First-principles data

1. MgIr2 on Ge(111): r2SCAN with HSE06 band edges (remark: this method failed its lab check) E_c − E_F at the interface 0.66 eV, E_F − E_v at the interface 0.00 eV